Calculations on the (100) face of Zr3TiN4 [I4/mmm] (slab thickness = 4.5 Å) with HSE06 yield a work function of 2.35 eV.

With PBEsol, we obtain for the (110) face of Hf2Pt2InSb [I-42d] (slab thickness = 6.7 Å) a work function of 4.36 eV.